First-principles data

formula, system, functional, remark, "E_B(Si 2p3/2) (adsorbate-free surface E_vac = 0, calibrated to one experimental line) [eV]", Si 2p3/2 CLS relative to the substrate component [eV], "Si 2p3/2 CLS in the initial-state approximation, relative to the substrate peak [eV]", ΔBE_final(Si 2p3/2) vs. substrate peak [eV]
"OH- and H-passivated Si(100)-2×1 (one of each per dimer, OH lining one side of the row and H the other)", "surface Si atom (bonded to H and 2 Si, and to C of the adsorbate; 1.5 Å below the adsorbate-free surface's top heavy atom) beside reacted hexafluorobutadiene (split into C4F5 (on Si) and F (on Si)), coverage = 0.85/nm2", r²SCAN ΔSCF on r²SCAN+rVV10 geometries, "its lab check passed, but had no case like this; other products may be lower", 104.21, 0.64, 0.22, 0.42